DFT results

GeHfO$_8$SiZr in P2, no. 3, (2,2) superlattice by GGA-PBE -> atomic volume 10.3 Å³ per atom
TaNbCN in Pmm2, 1 + 1 superlattice by MACE-MPA-0 (machine-learned potential) -> atomic volume 11.4 Å³ per atom